Task: estimate the r2SCAN-D4/SMD//B3LYP-D4 result for the aqueous cleavage of the Si-Sb bond of SiF3-SbH2 (a cluster model of antimony-doped silicon) by F⁻ (3 further explicit waters, etchant at 1 mol/L, associative path) (remark: this method missed its lab check; the change with temperature is unreliable; rough, as its top isn't a saddle).
Answer: log10 of the Eyring rate constant per bond (s⁻¹) at 80 °C and 1 M etchant 6.6

Task: estimate the PBE0-D3(BJ)/SMD//B3LYP-D4 result for the Si(SiH3)3–Br + H3PO4 reaction in water (Si–Br cleavage, cluster model of Si following a halogen etch) (3 further explicit waters, etchant at 1 mol/L, associative path) (remark: this method missed its lab check; the change with temperature is unreliable).
Answer: log10 of the Eyring rate constant per bond (s⁻¹) at 80 °C and 1 M etchant 6.8 and log10 of the Eyring rate constant per bond (s⁻¹) at 160 °C and 1 M etchant 6.1